Simulation summary

According to HSE06, TmPaO4 [P4/mmm] (remark: 4f levels left out) has a calculated electronic band gap of 4.13 eV. According to r2SCAN, cubic Al₂Ta₃N(211) [P4₁32, cubic] has a WF of 3.84 eV. According to r2SCAN, orthorhombic Au₂Hf [Immm, orthorhombic] has a density ρ of 17.27 g/cm^3, an energy above the lowest-energy combination of other phases of -40 meV atom⁻¹, an E_coh of 5.00 eV/atom and a total DOS at the Fermi energy of 0.34 per eV per atom. According to r2SCAN, orthorhombic CuNdSrS₃ [Pnma, orthorhombic] has a vertical energy gap from the conduction band edge to the next band up of 0.49 eV, a minimum splitting between the top two valence bands near the VBM of 0.00 eV, a hole effective mass in the lightest direction of 0.85 mₑ, a hole effective mass in the heaviest direction of 2.88 mₑ, a splitting between the spin-up and spin-down valence band maxima of 0.00 eV and a separation ΔE between the top valence band and the next lower band at the hole band edge of 0.03 eV. According to r2SCAN, monoclinic PbBaOTe(001) [C2/m, monoclinic] (remark: on (001), next to Ba and O) has a dissociative adsorption barrier of gas-phase H₂ (r2SCAN) of 1.047 eV, a dissociation barrier of adsorbed H₂ (r2SCAN) of 1.12 eV and a r2SCAN transition-state energy for H₂ dissociation of 1.05 eV. According to r2SCAN, tetragonal Zn₃Ni₄Mn [P4/mmm, tetragonal] has a formation energy of -0.25 eV/atom. According to r2SCAN, monoclinic MoV₈Sc₇O₃₂ [C2, monoclinic] has a formation energy of -2.99 eV/atom. According to r2SCAN, Hf4NiGe4 [C2/m] has a shear modulus of 85 GPa and a Young modulus of 215 GPa.